| crystal | case | functional | remark | result |
|---|---|---|---|---|
| product complex of the gas-phase ligand exchange MoO2(acac)2 + BCl3 → MoO2(acac)Cl + BCl2OC(CH3)(CHC(CH3)(O)) | singlet; acac: acetylacetonate | PW6B95-D3(BJ)//ωB97X-D3(BJ) | not checked against measurements | enthalpy minus the summed enthalpies of the isolated reactants, all at 298 K -146.7 kJ mol⁻¹ |
| interfacial H in the Rh(111)/SiO<sub>2</sub>(0001) coincidence interface (crystalline SiO<sub>2</sub>, α-quartz structure, O-terminated) | one impurity atom per 0.81 nm², near-coincidence match of 13:4 surface cells, in-plane rotation 13.9°, misfit accommodated by straining SiO<sub>2</sub> -1.5% and -1.5% | DFT (PBEsol) | the same calculation in r2SCAN missed its lab check; an idealized interface, with no sites tried inside the SiO2; the fracture surfaces are metastable; the bare oxygen-rich face may have a lower form | Rice-Wang change in work of separation per solute atom, solute on the Rh fracture surface (negative if embrittling) -0.79 eV |
| complex of one oxygen vacancy and 2 hydrogen atoms near the m-HfO<sub>2</sub>(001)/a-SiO<sub>2</sub> interface | 5.9 Å from interface 1, on the monoclinic HfO<sub>2</sub> side | hybrid DFT (HSE06) | one site in one model; the passivant doesn't stay bonded at the defect; not checked against measurements | binding energy (positive if bound) relative to 2 free H atoms (Fermi level at the VBM of monoclinic HfO2) 9.52 eV |
| slab of Al<sub>0.25</sub>Ga<sub>0.75</sub>N with Si<sub>3</sub>N<sub>4</sub>-covered polar faces | Ga atom (bonded to 3 N at 1.95 to 1.97 Å; 1.7 Å from the defect's centre; 0.6 Å into the Al0.25Ga0.75N from the interface at the metal face (0001) of Al0.25Ga0.75N) at an N vacancy (charge +1; 1.2 Å into the amorphous Si3N4 from the interface at the metal face (0001) of Al0.25Ga0.75N) in a stack | hybrid DFT (HSE06) | one small model of the interface | ground-state Ga partial charge from intrinsic atomic orbitals 0.58 e |